{"compound": "Cl-passivated Si(110)", "system": "reaction SiH2(g) + Cl* → SiH2Cl* (insertion in a surface bond) at a surface Si atom, A = 1.25 nm² per surface cell", "method": "r2SCAN+rVV10", "remark": "includes the strain of a crowded layer", "length of the newly formed Si-Si bond in the product [Å]": 2.43, "Si-Cl internuclear distance across the new bond in the optimized product structure [Å]": 2.05}
{"compound": "amorphous SiOC (9 at.% C, no H, modeled as Si₄₂C₁₀O₆₄)", "system": "one H2O molecule, most favorable site in one cell, center to nearest glass atom 2.67 Å before insertion, shortest contact after insertion 1.94 Å for H–O, no thermal motion", "method": "r2SCAN+rVV10", "remark": "the glass is a bond-switching model; for the intact gas, which may also react with the glass", "7th highest guest harmonic frequency in the frozen-host approximation [cm^-1]": 170, "8th highest guest harmonic frequency in the frozen-host approximation [cm^-1]": 160, "9th highest guest harmonic frequency in the frozen-host approximation [cm^-1]": 120}
{"compound": "bare α-Al2O3(0001)", "system": "Ga atom (bonded to 3 C, and to O of the surface) of intact adsorbed GaEt3, coverage 0.73 per nm²", "method": "HSE06 ΔSCF on r2SCAN+rVV10 geometries", "remark": "not checked against measurements; at best metastable, as a reacted form is lower", "core-level Ga 2p3/2 binding-energy shift (relative to Ga bonded to 3 C in gaseous GaEt3) [eV]": -0.39}
{"compound": "Co/Si-terminated CoSi(100) with adsorbed CH₃CN", "method": "detailed balance with unit sticking on r2SCAN+rVV10//rev-vdW-DF2", "remark": "the same calculation in rev-vdW-DF2 missed its lab check on binding energies; the slab's lower magnetic state isn't used", "base-10 logarithm of the desorption rate constant in s⁻¹ at 200 °C": 0.9, "base-10 logarithm of the desorption rate constant in s⁻¹ at 300 °C": 3.6, "base-10 logarithm of the desorption rate constant in s⁻¹ at 400 °C": 5.5}
{"compound": "gas-phase dissociative electron attachment e⁻ + AlMe2(iPr) → AlMe(iPr) + CH3⁻", "method": "PBE0-D3(BJ)//ωB97X-D3(BJ)", "remark": "not checked against measurements", "thermodynamic threshold energy at 0 K [eV]": 3.44}
{"compound": "amorphous InGaZnO4 of low density (5.53 g/cm³)", "system": "O atom (bonded to 1 In, 2 Ga and 1 Zn; 2.92 Å from the defect) at interstitial H (charge +1; as a hydroxyl; nearest metals Zn at 2.5 Å, Ga at 2.5 Å, Zn at 2.5 Å, Ga at 2.7 Å and Zn at 3.0 Å)", "method": "DFT (r2SCAN)", "remark": "not checked against measurements; a learned potential made the glass; without the cell's charged background, about 0.2 eV higher per unit of positive charge; with the core hole its sign may differ", "O 1s BE shift (initial state only) vs. mean O BE of the defect-free film [eV]": 1.36, "O 1s binding energy shift in the initial-state approximation, relative to the same atom without the defect [eV]": 0.21}
{"compound": "m-ZrO₂(1̄11) hydroxylated with 4.5 bridging OH nm⁻²", "system": "reaction C6H11* + H2O → C6H12O + H* at a full inhibitor layer of 3-hexyne (bound by hexyne + H* → C6H11*; 3.0 per nm²), lateral cell area 1.33 nm², under 10 Pa of gas", "method": "transition-state theory on HSE06-D3(BJ)//r2SCAN+rVV10", "remark": "r2SCAN+rVV10 missed its lab check on layers' densities and losses; a higher saddle may lie on the way; with estimated vibrations", "log10 of the net rate per site in s⁻¹ at 150 °C, ignoring competing reactions": -20.2, "log10 of the net rate per site in s⁻¹ at 250 °C, ignoring competing reactions": -15.5, "log10 of the net rate per site in s⁻¹ at 350 °C, ignoring competing reactions": -12.9, "log10 of the net rate per site in s⁻¹ at 450 °C, ignoring competing reactions": -11.0}
{"compound": "gaseous MoO(NEtMe)4", "method": "PBE0-D3(BJ)", "dipole moment μ [D]": 2.51, "energy of the highest occupied molecular orbital [eV]": -5.53, "calculated energy difference between the LUMO and the HOMO [eV]": 3.91, "zero-point correction [kJ/mol]": 1171.5, "molar entropy under standard conditions of pressure, 298 K [J/(mol K)]": 698, "harmonic frequency of the mode with the highest IR intensity [cm^-1]": 2979}
{"compound": "first transition state in the aqueous cleavage of the Si-O bond of Si(OH)3-OPO(OH)2 (a cluster model of phosphosilicate glass) by water (helped by H3PO4)", "system": "3 further explicit waters, etchant at 1 mol/L, associative path; at this point: Si-O forms", "method": "B3LYP-D4/C-PCM", "Si–O distance to the leaving group [Å]": 1.678, "magnitude of the imaginary frequency ν‡ [cm^-1]": 109, "Si-O distance (forming bond) [Å]": 2.255, "∠(forming bond, bond to LG) [degrees]": 80}
{"compound": "amorphous Ta2O5 with 4.7 OH per nm²", "system": "reaction O-H* + HfI4 → O-HfI3* + HI, 1.27 nm² cell, gas at 10 Pa", "method": "transition-state theory on HSE06-D3(BJ)//r2SCAN+rVV10", "remark": "r2SCAN+rVV10 missed its lab check on sticking probabilities; one patch of a glass that a learned potential made; the slab has a lower form", "lg(k_rev/s⁻¹), T = 250 °C": 6.2, "log10 of the reaction probability per surface collision at 250 °C": 0.0}
{"compound": "gas-phase reaction HCl + cyclo[NHSiH2NHSiH2] → NH2SiH2NHSiH2Cl", "system": "second reactant: a molecular model of a silazane ring of two Si; surface modeled: silicon nitride", "method": "CCSD(T)//ωB97X-D3(BJ)", "remark": "not checked against measurements; a structure keeps a stray imaginary mode", "ΔH_r(T = 298 K) [kJ/mol]": -130.2}
{"compound": "F⁻-mediated splitting of Si(OH)₃-OSi(OH)F₂ (SiO₂ model cluster) at its Si–O bond under aqueous conditions", "system": "explicit solvation by 3 further H2O, 1 mol dm⁻³ etchant, by an associative mechanism", "method": "ωB97M-V/SMD//B3LYP-D4", "remark": "this method missed its lab check", "relative electronic energy of the pre-reactive complex (separated reactants set to zero) [kJ/mol]": -89.6, "electronic energy of TS1 (Si–F bond formation) relative to the isolated reactants [kJ/mol]": -57.8, "electronic energy change on forming the intermediate adduct from the isolated reactants [kJ/mol]": -91.3, "electronic energy of TS2 (Si-O bond cleavage) relative to the separated reactants [kJ/mol]": -55.7, "relative electronic energy of the product complex (separated reactants set to zero) [kJ/mol]": -77.2}
{"compound": "hexagonal close-packed Pb", "system": "(0001)-oriented single crystal, current direction [112̄0], completely diffuse boundary scattering at the surfaces", "method": "r2SCAN + a Boltzmann size-effect model", "remark": "the phonons aren't converged; the lattice has imaginary phonons at 295 K in one or more functionals", "resistivity at 295 K for a film thickness of 5 nm [micro-ohm cm]": 35.9, "resistivity at 295 K for a film thickness of 10 nm [micro-ohm cm]": 31.6, "resistivity at 295 K for a film thickness of 20 nm [micro-ohm cm]": 29.5}
{"compound": "monoclinic HfO2", "space_group": "P21/c", "system": "F on O's site next to a vacancy of O, charge 0, spin 1/2, on the O site with 4 Hf at a mean 2.20 Å and the O site with 3 Hf at a mean 2.08 Å, about C1 symmetry, nucleus: Hf with 6 O at 2.08 to 2.23 Å, 3.28 Å from the atom with the most spin", "method": "DD-PBE0 on HSE06 geometries", "remark": "hardly checked against measurements for such a metal; the orbital term is left out, and may be large; the isotropic part lacks core polarization", "isotropic hyperfine coupling constant of ¹⁷⁷Hf [MHz]": -21.0, "dipolar ¹⁷⁷Hf hyperfine coupling constant T (A∥ = a_iso + 2T) [MHz]": 6.49}
{"compound": "beta-MoGe₂", "method": "DFT (PBEsol)", "cell length a [Å]": 3.297, "unit-cell edge length c [Å]": 8.190, "experiment": "a = 3.313, c = 8.195 Å (β, X-ray diffraction)"}
{"compound": "the reaction SiCl3OCH3* → SiCl2OCH3* + Cl* on Si-terminated NbSi2(10-12)", "method": "optB88-vdW//rev-vdW-DF2", "remark": "not checked against measurements", "reaction energy at infinite separation of the adsorbed species [eV]": -1.28}